crystal, symmetry, functional, remark, result
monoclinic CaGe3S4, Pm, r2SCAN+rVV10, doubtful: this method may have relaxed the cell to another structure than the given one, shear modulus (Hill average) 29.42 GPa; Young's modulus (Hill average) 72.55 GPa
monoclinic IrRuTi4Si4, C2/m, PET-MAD-S 1.6 (machine-learned potential), -, shear modulus (Hill average) 75.80 GPa; Young's modulus (Hill average) 196.6 GPa; highest zone-centre vibration of the computed cell 499.3 cm⁻¹; energy of mixing from Ti2IrSi2 and Ti2RuSi2 in the Immm structure -5.699 meV/atom; Poisson's ratio (Hill average) 0.297; longitudinal speed of sound in a polycrystal 6.225 km/s